r2SCAN+rVV10 run on SnSe [No. 63] finished: exfoliation energy = 31.2 meV/Å², exfoliation energy = 140 meV/atom, layer ionisation energy = 4.48 eV, layer electron affinity = 3.26 eV
DFT-r2SCAN run on HfCu2Te3(100) [No. 12], outermost layer Cu, subsurface Te finished: surface energy = 0.2 J/m2
r2SCAN+rVV10 run on PdNb2Se2S4 [No. 12] finished: exfoliation energy = 22.1 meV/Å², exfoliation energy = 75 meV/atom, layer states at Fermi level = 0.17 per eV per atom, layer band overlap = 0.26 eV, layer work function = 5.56 eV
DFT-r2SCAN run on Ti2N2S [P63/mmc], (10-10) surface, ending in half a plane of S over TiN finished: surface energy = 1.0 J/m2
DFT-HSE06 run on monoclinic ZrO2, Ti–Hf complex (Ti_Zr–Hf_Zr) finished: binding energy (positive if they attract) (Fermi level at mid-gap) = 0.00 eV, binding energy (positive if they attract) (Fermi level at the conduction band's bottom) = 0.02 eV, binding energy (positive if they attract) (between neutral defects) = 0.00 eV
DFT-r2SCAN run on InCu2Ho2(110) [No. 127], outermost layer Cu, subsurface Ho2Cu2 finished: work function = 4.2 eV
PBE0 run on ordered Hf0.5Zr0.5O2 [No. 7], Ta–Ga complex (Ta_Hf–Ga_Hf), chemically ordered alloy finished: transition level above valence band (+1/0) = 1.10 eV, transition level above valence band (0/-1) = 5.32 eV, transition level above valence band (-1/-2) = 5.51 eV
DFT-HSE06 run on alpha-quartz SiO2, F–C complex (F_O–C_O) (remark: C_O–F_O(0) has rearranged away from the named sites; C_O–F_O(-1) has rearranged away from the named sites) finished: transition level above valence band (0/-1) = 4.44 eV, transition level below conduction band (0/-1) = 3.34 eV